First-principles data

Calculations on AgTe2 (space group P-3m1) with r2SCAN+D4 yield a spin polarisation of the current, negative for the minority spin of 0.00 %, a root-mean-square Fermi velocity of 10.15 10⁵ m/s, a plasma frequency along a of 6.47 eV, a plasma frequency along b of 6.47 eV, a plasma frequency along c of 7.77 eV and a lowest plasma frequency of any direction of 6.47 eV.
Calculations on ZnAl3GeN5 (space group C2221) with DFT (r2SCAN) yield a theoretical least direct gap of 3.16 eV.